Computed values

[PBE] TlSbF6 (thallium hexafluoroantimonate) (R-3): theoretical density = 4.93 g/cm³, energy above the lowest-energy combination of other phases = -169 meV atom⁻¹, crystal binding energy relative to isolated atoms = 3.72 eV atom⁻¹
[r²SCAN] LiBC2N4 (Pc): theoretical density = 3.34 g/cm³, energy above the lowest-energy combination of other phases = 408 meV atom⁻¹, crystal binding energy relative to isolated atoms = 5.45 eV atom⁻¹
[r2SCAN+rVV10] Li3BN2 (lithium boron nitride) (C2/m): theoretical density = 1.81 g/cm³, energy above the lowest-energy combination of other phases = 18 meV atom⁻¹, crystal binding energy relative to isolated atoms = 4.42 eV atom⁻¹ [observed: Li3BN2 (α, tetragonal, P42212): density 1.747 g/cm³ (calculated from X-ray cell)]
[r²SCAN] Ca2CrReO6 (P21/c): theoretical density = 6.15 g/cm³, energy above the lowest-energy combination of other phases = -23 meV atom⁻¹, crystal binding energy relative to isolated atoms = 5.82 eV atom⁻¹, DOS(E_F) = 0.15 per eV per atom
[r²SCAN] KAlICl3 (P212121): theoretical density = 2.50 g/cm³, energy above the lowest-energy combination of other phases = 8 meV atom⁻¹, crystal binding energy relative to isolated atoms = 3.40 eV atom⁻¹
[r2SCAN+rVV10] Tl2HfSe3 (P21/m): theoretical density = 8.22 g/cm³, energy above the lowest-energy combination of other phases = -10 meV atom⁻¹, crystal binding energy relative to isolated atoms = 4.28 eV atom⁻¹
[r²SCAN] LuGaO2 (P63mc): theoretical density = 7.13 g/cm³, crystal binding energy relative to isolated atoms = 5.63 eV atom⁻¹
[r²SCAN] LaMgZn2 (Fm-3m): theoretical density = 5.54 g/cm³, energy above the lowest-energy combination of other phases = -31 meV atom⁻¹, crystal binding energy relative to isolated atoms = 2.49 eV atom⁻¹, DOS(E_F) = 0.39 per eV per atom
[r2SCAN+U] ZnAlCrO4 (Imma): theoretical density = 5.01 g/cm³, energy above the lowest-energy combination of other phases = 2 meV atom⁻¹
[r²SCAN] OsZn5 (P63/mmc): theoretical density = 10.21 g/cm³, crystal binding energy relative to isolated atoms = 2.49 eV atom⁻¹, DOS(E_F) = 0.45 per eV per atom
[PBE] Li2SiO3 (lithium metasilicate) (Cmc21): theoretical density = 2.46 g/cm³, energy above the lowest-energy combination of other phases = -39 meV atom⁻¹, crystal binding energy relative to isolated atoms = 5.39 eV atom⁻¹ [observed: density 2.48 g/cm³]
[r2SCAN+U+rVV10] InF3 (indium fluoride) (R-3c): theoretical density = 5.11 g/cm³ [observed: density 4.39 g/cm³ (hexagonal, 298 K)]
[r²SCAN] PdPtTeO6 (P312): theoretical density = 8.12 g/cm³, crystal binding energy relative to isolated atoms = 3.97 eV atom⁻¹
[r²SCAN] Ta2VGe6 (C222): theoretical density = 10.07 g/cm³, energy above the lowest-energy combination of other phases = 66 meV atom⁻¹, crystal binding energy relative to isolated atoms = 5.04 eV atom⁻¹, DOS(E_F) = 0.35 per eV per atom
[r²SCAN] WO3 (tungsten(VI) oxide) (R-3c): theoretical density = 7.37 g/cm³, energy above the lowest-energy combination of other phases = 40 meV atom⁻¹, crystal binding energy relative to isolated atoms = 6.40 eV atom⁻¹ [observed: WO3 (P21/c): density 7.16 g/cm³ (crystalline, approximate), cohesive energy 2439.8 kJ/mol (enthalpy of atomisation at 298.15 K)]
[r²SCAN] B8O11Cl2 (Cmc21): theoretical density = 2.93 g/cm³, energy above the lowest-energy combination of other phases = 41 meV atom⁻¹, crystal binding energy relative to isolated atoms = 6.29 eV atom⁻¹